First-principles data

formula & system & functional & remark & result \\
\hline
amorphous gallium zinc oxide with an atomic Ga:Zn ratio of 1:5 & O atom (bonded to 1 Ga and 3 Zn; 2.90 Å from the defect) at an O vacancy (charge +2; the missing O was bonded to 2 Ga and 1 Zn; nearest metals Ga at 1.9 Å, Zn at 2.2 Å, Zn at 3.3 Å, Zn at 3.5 Å and Zn at 3.5 Å) & DFT (r2SCAN) & such values missed their lab check; a learned potential made the glass; includes a lasting rearrangement of the glass & ¹⁷O quadrupolar coupling constant C_Q 4.12 MHz; EFG asymmetry parameter η 0.72 \\
(101)-oriented alpha-cristobalite SiO$_{2}$ with 4.9 Q3 Si-OH surface sites per nm² & band of the bend of OH bonded to Si (mixed with the Si-O stretch of OH bonded to Si; motion of the slab's own bonds; 3 modes per cell) at the reacting site after the step O-SiMe3* + HfCl4 → O-HfCl3* + SiMe3Cl (earlier: SiMe3(NMe2) binds at O-H and loses NMe2 as HNMe2), cell area 1.6 nm² & rev-vdW-DF2 & such values missed their lab check in r2SCAN+rVV10; the product may have lower forms; less sure, as it couples to atoms that were held & intensity-weighted band centre (harmonic) 860 cm^-1 \\